Compound  Space group  Functional  Formation energy [eV/atom]
SrMgAg4Al2  R-3m  DFT (r2SCAN)  -0.17